Simulation summary

RbYbI3 [Pnma, No. 62] by r2SCAN+rVV10 => E_form -1.75 eV/atom
HfTaCAs [P-3m1] by r²SCAN => E_form -0.92 eV/atom